Formula & Space group & System & Method & Remark & Result \\
\hline
Ba$_2$AuInO$_4$ & P4/mmm & - & r²SCAN & - & distance to the convex hull 0.0 meV per atom; E$_{coh}$ 4.76 eV atom⁻¹; calculated density 7.32 g/cm³; energy of formation including the spin-orbit interaction -2.098 eV atom⁻¹ \\
LiAuF$_6$ & R$\bar{3}$ & - & r²SCAN & - & distance to the convex hull 0.0 meV per atom; E$_{coh}$ 2.92 eV atom⁻¹; calculated density 5.45 g/cm³; energy of formation including the spin-orbit interaction -1.671 eV atom⁻¹ \\
Ge2SbS3 & P21/m & at 300 K & r²SCAN+rVV10 & metallic, and in good metals electrons carry most of the heat; the lattice part leaves out scattering by electrons, so may be too high & lattice thermal conductivity (k$_L$) 2.3 W/(m K); isotopically pure κ$_{ph}$ 2.3 W/(m K); polycrystalline lattice thermal conductivity (100 nm grain size) 1.8 W/(m K); thermal diffusivity α (lattice only) 1.4 mm²/s; ρc_v 1.64 MJ/(m³ K); C$_v$-weighted anharmonic phonon linewidth as % of frequency 3.0 \\
Al$_2$GeBr$_8$ & C2/m & - & r²SCAN+rVV10 & - & single-axis rms displacement u$_{rms}$ (Al, 298 K) 0.171 angstrom; single-axis rms displacement u$_{rms}$ (Ge, 298 K) 0.184 angstrom; single-axis rms displacement u$_{rms}$ (Br, 298 K) 0.197 angstrom \\
BaMn(SeO4)2 & R-3 & - & r²SCAN+U & - & highest lattice vibrational frequency 909 1/cm; highest Γ-point LO phonon wavenumber 904 1/cm; average phonon frequency ⟨ω⟩ 368 1/cm; first-moment Debye temperature 706 K; widest phononic band gap 366 1/cm; zero-point energy correction 68.5 meV per atom \\
ErSF & P4/nmm & - & r²SCAN & - & electron Fröhlich coupling constant 1.41; e⁻ polaron binding energy 63 meV; electron-polaron mass m$_{pol}$ 0.50 m₀; hole Fröhlich parameter α$_h$ 1.97; polaron binding energy for holes 88 meV; h⁺ polaron eff. mass 1.1 m₀ \\
Cu$_2$HgSiTe$_3$S & Cm & at 300 K & r²SCAN+rVV10 & - & frequency below which phonons contribute 50% of κ$_L$ 25 1/cm; frequency below which phonons contribute 90% of κ$_L$ 81 1/cm \\
CaLu$_2$O$_4$ & Pnma & - & r²SCAN & - & strongest IR peak position 260 1/cm; band strength A of the most intense IR absorption 1762 km/mol; ΣI_IR 5433 km/mol; highest LO frequency of the IR-active modes 667 1/cm \\